First-principles data

We ran r2SCAN on YV3O9 (space group C2/c) and found that its calculated energy band gap is 3.1 eV.

When the (130) surface of HfN5Y4 (space group I4/m, tetragonal) is calculated with r2SCAN, the specific surface energy is 1.2 J/m².

When the (110) surface of TaNb (space group Pm-3m) is calculated with r2SCAN, the specific surface energy is 2.4 J/m².

When CdGa4Sb4Se (space group Cm) is calculated with r2SCAN+rVV10, the net magnetization is 0.0 μ_B/atom.